ordered Cs₀.₇₅Rb₁.₂₅Se (Pm, no. 6)
functional: DFT (r2SCAN)
formation energy from the elements: -1.25 eV atom⁻¹

AuKCsSb (Ama2, no. 40)
functional: DFT (r2SCAN)
formation energy from the elements: -0.61 eV atom⁻¹